PBEsol on HSE06 geometries gives palladium on the aluminum site (PdAl) in α-Al2O3 (charge -2, spin 1/2, about C1 symmetry, nucleus: O with 3 Al at 1.78 to 1.88 Å and 1 Pd at 2.41 Å, 2.41 Å from the atom with the most spin) a ¹⁷O A_iso of -12.5 MHz, a ¹⁷O dipolar hyperfine coupling T (A∥ = a_iso + 2T) of -4.49 MHz, a CQ(¹⁷O) of 2.71 MHz and a N↑ − N↓ in the atom's Voronoi cell of 0.025 electrons.
DD-PBE0 on HSE06 geometries gives scandium on the hafnium site next to zirconium on the hafnium site (ScHf–ZrHf) in monoclinic HfO2 (charge 0, spin 1/2, about C1 symmetry, nucleus: O with 3 Hf at 2.03 to 2.16 Å, 2.76 Å from the atom with the most spin) a ¹⁷O A_iso of -8.18 MHz, a ¹⁷O dipolar hyperfine coupling T (A∥ = a_iso + 2T) of -9.73 MHz, a CQ(¹⁷O) of -1.25 MHz and a N↑ − N↓ in the atom's Voronoi cell of 0.056 electrons.
r2SCAN on HSE06 geometries predicts that iridium on the zirconium site (IrZr) in baddeleyite (ZrO2) (charge +1, spin 1, about C1 symmetry, nucleus: O with 1 Ir at 2.05 Å and 3 Zr at 2.22 to 2.52 Å, 2.05 Å from the atom with the most spin) (remark: the ground state is unsure; in a test radical the isotropic part was over 25% off the all-electron value) has a ¹⁷O A_iso of -6.13 MHz and a ¹⁷O dipolar hyperfine coupling T (A∥ = a_iso + 2T) of -6.04 MHz.
DD-PBE0 on HSE06 geometries gives sulfur on the oxygen site next to an oxygen vacancy (SO–VO) in monoclinic Ga2O3 (charge +1, spin 1/2, on the O site with 3 Ga at a mean 1.91 Å and the O site with 3 Ga at a mean 1.91 Å, about C1 symmetry, nucleus: O with 4 Ga at 1.92 to 2.08 Å, 4.23 Å from the atom with the most spin) (remark: this charge is never the stable one) a ¹⁷O A_iso of -29.5 MHz, a ¹⁷O dipolar hyperfine coupling T (A∥ = a_iso + 2T) of -3.26 MHz, a CQ(¹⁷O) of -2.68 MHz and a N↑ − N↓ in the atom's Voronoi cell of 0.024 electrons.
PBEsol on HSE06 geometries predicts that Ga on Hf's site next to interstitial H in HfZrO4 (Pc) (polar orthorhombic phase, Hf and Zr in alternate (001) planes, charge +1, spin 1/2, about C1 symmetry, nucleus: O with 2 Hf at 2.10 to 2.18 Å, 1 Zr at 2.25 Å and 1 O at 2.27 Å, 2.27 Å from the atom with the most spin) (remark: a lower, rearranged state exists) has a ¹⁷O A_iso of -37.3 MHz, a ¹⁷O dipolar hyperfine coupling T (A∥ = a_iso + 2T) of -57.8 MHz, a CQ(¹⁷O) of -4.87 MHz and a N↑ − N↓ in the atom's Voronoi cell of 0.370 electrons.